compound, case, functional, remark, result
(CH₃)₃CNH₂(ads) → CH₃C(CH₂)(CH₃)NH₂(ads) + H(ads) on Mo(110) at a Br precoverage of 5.3 nm⁻², slab area 1.12 × 10⁻¹⁴ cm² per cell, harmonic transition-state theory on RPBE//rev-vdW-DF2, "the layer rearranges into a higher form than its reference, and a lower one may exist; may be too fast, as any rise to the separated fragments isn't counted; the reactant is unbound in this method, so this means little", log10 of the rate constant of the forward reaction in s⁻¹ at 200 °C 0.8; log10 of the rate constant of the forward reaction in s⁻¹ at 300 °C 2.8; log10 of the rate constant of the forward reaction in s⁻¹ at 400 °C 4.3
reaction Sc(Me-amd)Cp2* → ScCp2* + Me-amd* on Al/Sc-terminated Al3Sc(111) precovered with 2.5 CH3CH(CH2)CH3 per nm², "2.03 nm² cell, Me-amd: N,N'-dimethylacetamidinate", r2SCAN+rVV10//rev-vdW-DF2, "the same calculation in rev-vdW-DF2 missed its lab check on clean surfaces' barriers; the barrier may be far too high, as the path may not begin at the reactant's lowest pose; the clean surface's value is doubtful; it binds differently on the clean surface", difference in gas-referenced transition-state energy between the covered and clean surfaces (covered − clean) 2.03 eV